Calculated properties

yttrium gallium aluminum oxide Y₃Ga₃Al₂O₁₂ (#230), (110) surface
functional: r2SCAN meta-GGA
ionisation energy: 5.97 eV

RbBiMo₂O₈ (rubidium bismuth double molybdate) (#14), (010) surface
functional: r2SCAN meta-GGA
ionisation energy: 7.36 eV

olivine-type Mg₂Se₄Sn, (100) surface
functional: r²SCAN+rVV10
ionisation energy: 6.48 eV

NiSiO₃ (nickel metasilicate) (#148), (0001) surface
functional: r²SCAN+U
ionisation energy: 5.37 eV

scandium indium oxide Sc₃InO₆ (#206), (111) surface
functional: r2SCAN meta-GGA
ionisation energy: 6.46 eV

P₄S₆ (tetraphosphorus hexasulfide) (#14), (010) surface
functional: r²SCAN+rVV10
ionisation energy: 6.02 eV

Ge₂HfN₄ (#164), (0001) surface
functional: r2SCAN meta-GGA
ionisation energy: 6.56 eV